Simulation summary

Within DFT-PBEsol, the (100) surface of tetragonal SnCdNaKS4 (space group I-4) (10.5 Å thick film) is found to have an IP of 6.07 eV.

The (100) surface of orthorhombic potassium tin tribromide (KSnBr3) (space group Cmcm) (4.3 Å thick film) was studied in hybrid DFT (HSE06), where its IP equals 5.49 eV.

The (100) surface of orthorhombic Hg3STe2 (space group Cmc21) (6.7 Å thick film) was studied in DFT (LDA), where its IP equals 5.57 eV.

Within DFT (r2SCAN), the (100) surface of In3Ga2As5 (space group C2) (18.7 Å film) is found to have an IP of 4.63 eV.

The (010) surface of monoclinic InBNP (space group Cm) (6.0 Å thick film) was studied in vdW-DF2, where its IP equals 5.16 eV.

A 2D sheet of Y2OBr2 was studied in AM05, where its IP equals 4.11 eV.

Within hybrid DFT (HSE06), the (100) surface of orthorhombic Zn3Cd2S3Se2 (space group Imm2) (4.0 Å thick film) is found to have an IP of 6.45 eV.

Within r2SCAN+rVV10, the (010) surface of monoclinic Cd4MgSe2Te3 (space group Cm) (6.7 Å thick film) is found to have an IP of 5.75 eV.

The (11-20) surface of rhombohedral UKF6 (space group R-3) (11.5 Å thick film) was studied in LDA+U, where its IP equals 9.08 eV.

Within hybrid DFT (HSE06), the (100) surface of CrAsTe (space group Pca21) (12.6 Å film) is found to have an IP of 5.28 eV.

Within DFT (r2SCAN), the (100) surface of monoclinic Ag3CsSe2 (space group C2/m) (15.2 Å thick film) is found to have an IP of 3.91 eV.

A neutral zirconium-on-tellurium antisite (ZrTe) in a sheet of zirconium monotelluride (ZrTe) (36-site supercell) was studied in HSE12s (remark: doubtful), where its IP equals 3.78 eV.

Within DFT (LDA), the (11-20) surface of trigonal HgCdSSe (space group P3m1) (4.2 Å thick film) is found to have an IP of 5.86 eV.

The (100) surface of HgGeSe (space group Pmn21) (7.8 Å film) was studied in HISS, where its IP equals 4.86 eV.

Within HISS, the (010) surface of monoclinic CuScCaSe3 (space group P21/m) (7.7 Å thick film) is found to have an IP of 5.97 eV.

Within DFT-PBEsol, the (001) surface of orthorhombic InKS (space group Cmcm) (9.0 Å thick film) is found to have an IP of 3.85 eV.